Calculated properties

Calculations on AcLaN2(0 1 0) surface [Pc] with r2SCAN+rVV10 yield an IE (semilocal DFT) of 2.27 eV and an electron affinity (semilocal DFT) of 1.61 eV.